First-principles data

gas-phase reaction CdF → Cd + F by PBE0-D3(BJ) → bond dissociation enthalpy at 298 K 248.2 kJ/mol, reaction entropy at 298 K and 1 bar 85 J/(mol K)
the gas-phase reaction AlMe2(OEt) → AlMe2 + OEt by ωB97M(2)//PBE0-D3(BJ) (remark: not checked against measurements) → bond dissociation enthalpy at 298 K 490.4 kJ/mol
gas-phase reaction BCl2I → BCl2 + I by CCSD(T)//PBE0-D3(BJ) (remark: not checked against measurements) → bond dissociation enthalpy at 298 K 330.1 kJ/mol
gas-phase reaction Ir(CO)3 → Ir(CO)2 + CO by PBE0-D3(BJ) (remark: not checked against measurements; spin-orbit coupling is treated only roughly) → bond dissociation enthalpy at 298 K 156.9 kJ/mol, reaction entropy at 298 K and 1 bar 131 J/(mol K)
gas-phase reaction AlH3(NMe3) → AlH3 + NMe3 by CCSD(T)//PBE0-D3(BJ) → bond dissociation enthalpy at 298 K 138.4 kJ/mol
gas-phase reaction In(mmp)3 → In(mmp)2 + mmp, mmp: 1-methoxy-2-methyl-2-propoxo by ωB97M(2)//PBE0-D3(BJ) (remark: not checked against measurements) → bond dissociation enthalpy at 298 K 372.4 kJ/mol
gas-phase reaction GaCl2(OH) → GaCl(OH) + Cl by ωB97M(2)//PBE0-D3(BJ) (remark: not checked against measurements) → bond dissociation enthalpy at 298 K 409.7 kJ/mol
the gas-phase reaction TaEt → Ta + Et by CCSD(T)//PBE0-D3(BJ) (remark: spin-orbit coupling is treated only roughly) → bond dissociation enthalpy at 298 K 190.6 kJ/mol
gas-phase reaction Mo(CO)3 → Mo(CO)2 + CO by ωB97M-V//PBE0-D3(BJ) (remark: this method missed its lab check) → bond dissociation enthalpy at 298 K 231.1 kJ/mol, Gibbs energy of reaction at 298 K and 1 bar 181 kJ/mol, Gibbs energy of reaction at 500 K and 1 bar 145 kJ/mol, Gibbs energy of reaction at 700 K and 1 bar 110 kJ/mol
the gas-phase reaction InMe2(Me-amd) → InMe2 + Me-amd, Me-amd: N,N'-dimethylacetamidinato by r2SCAN-D4//PBE0-D3(BJ) (remark: not checked against measurements) → bond dissociation enthalpy at 298 K 328.7 kJ/mol
gas-phase reaction SnMe3(nPr) → SnMe3 + nPr by CCSD(T)//PBE0-D3(BJ) → bond dissociation enthalpy at 298 K 282.3 kJ/mol
the gas-phase reaction NbCl4Br → NbCl4 + Br by ωB97M-V//PBE0-D3(BJ) (remark: not checked against measurements) → bond dissociation enthalpy at 298 K 190.7 kJ/mol, Gibbs energy of reaction at 298 K and 1 bar 149 kJ/mol, Gibbs energy of reaction at 500 K and 1 bar 121 kJ/mol, Gibbs energy of reaction at 700 K and 1 bar 93 kJ/mol
gas-phase reaction AlMe2(dmae) → AlMe2 + dmae, dmae: 2-dimethylaminoethoxo by PBE0-D3(BJ) (remark: not checked against measurements) → bond dissociation enthalpy at 298 K 536.9 kJ/mol, reaction entropy at 298 K and 1 bar 213 J/(mol K)
the gas-phase reaction Mo(NtBu)2F2 → Mo(NtBu)2F + F by CCSD(T)//PBE0-D3(BJ) → bond dissociation enthalpy at 298 K 519.7 kJ/mol
the gas-phase reaction ZnClI → ZnI + Cl by CCSD(T)//PBE0-D3(BJ) → bond dissociation enthalpy at 298 K 425.1 kJ/mol
gas-phase reaction In(MeCp)3 → In(MeCp)2 + MeCp by ωB97M(2)//PBE0-D3(BJ) (remark: not checked against measurements; a species has a lower, rearranged form) → bond dissociation enthalpy at 298 K 212.9 kJ/mol